Simulation summary

compound & case & method & remark & log10 of the reactive uptake coefficient at 300 °C, excluding site blocking by the layer \\
\hline
decomposition of HCOOH* to HCOO* + H* over Mo(321) in the presence of coadsorbed cyclopentadienyl (Cp) at 2.4 nm⁻² & 1.67 nm² cell & harmonic transition-state theory on optB88-vdW//rev-vdW-DF2 & the same calculation in rev-vdW-DF2 missed its lab check on clean surfaces' barriers; the layer has a lower arrangement that the search missed; any barrier to entering the layer is left out & 0.0 \\
reaction (CH3)2NNH2* → N(CH3)2* + NH2* on Ru(0001) precovered with 1.3 hfac per nm² & 1.59 nm² cell, hfac: hexafluoroacetylacetonate & harmonic transition-state theory on rev-vdW-DF2 & this method missed its lab check on clean surfaces' barriers; any barrier to entering the layer is left out; may be too fast, as any rise to the separated fragments isn't counted & 0.0 \\